DFT results

We ran r2SCAN ΔSCF on r2SCAN+rVV10 geometries on a surface Al atom (bonded to 9 Al, and to Si of the adsorbate; 0.2 Å above the adsorbate-free surface's top heavy atom) beside reacted SiHCl3 (split into Cl2HSi (on Al) and Cl (on Al)) on clean Al(111) (coverage = 0.91/nm2) (remark: its lab check passed, but had no case like this; other products may be lower) and found that its core-level Al 2p3/2 binding energy (from the Fermi level, calibrated to one measured line) is 72.54 eV, its core-level Al 2p3/2 binding-energy shift (relative to the substrate's own line) is -0.11 eV, its initial-state part of the Al 2p3/2 shift (relative to the substrate's own line) is -0.14 eV and its final-state (screening) part of the Al 2p3/2 shift (relative to the substrate's own line) is 0.03 eV.